{"compound": "Ba₃Bi₂O₆", "space_group": "I4/mmm", "method": "HSE06, with r2SCAN's spin-orbit correction", "theoretical absorber band gap in the cell [eV]": 1.04}
{"compound": "Mg2ZnP2", "space_group": "Ibca", "system": "light: 638, lifetime: 1, gap: HSE06, bands: semilocal", "method": "HSE06, without spin-orbit coupling", "theoretical absorber band gap in the cell [eV]": 1.91}
{"compound": "Ag2CdSiTeS3", "space_group": "Cm", "method": "HSE06, with r2SCAN's spin-orbit correction", "theoretical absorber band gap in the cell [eV]": 1.53}
{"compound": "anti-K2NiF4-type As₂Ca₄O", "system": "light: lamp, lifetime: 1, gap: HSE06, bands: semilocal, shift: -0.13", "method": "HSE06, with r2SCAN's spin-orbit correction and a shift set by hand", "remark": "with an input set by hand", "theoretical absorber band gap in the cell [eV]": 1.73}